Computed values

clean α-Al<sub>2</sub>O<sub>3</sub>(0001) slab, surface Al atom (bonded to 5 O; 1.6 Å below the adsorbate-free surface's top heavy atom) beside reacted MoF6 (split into F4Mo (on Al and O) and 2 × F (on Al)), adsorbed at a surface density of 0.73 × 10¹⁴ per cm² by PBEsol ΔSCF on r²SCAN+rVV10 geometries (remark: its lab check passed, but had no case like this; its calibration, in a metal, may not carry over; other products may be lower) -> BE(Al 2p3/2) relative to E<sub>vac</sub> of the surface prior to adsorption (single-line experimental calibration) 79.22 eV